## reaction Zr(MeCp)2(CH3)* → Zr(MeCp)(CH3)* + (MeCp)* on Al-terminated D023-ZrAl3(110)
rev-vdW-DF2 results
remark: the barrier may be far too high, as the path may not begin at the reactant's lowest pose; an earlier saddle may be higher
Zr-C distance in the transition state (breaking bond): 3.62 Å
magnitude of the transition state's imaginary frequency (rigid slab): 31 cm-1
net Bader charge on the adsorbate in the transition state: -0.83 e
zero-point correction to the forward barrier: -0.09 eV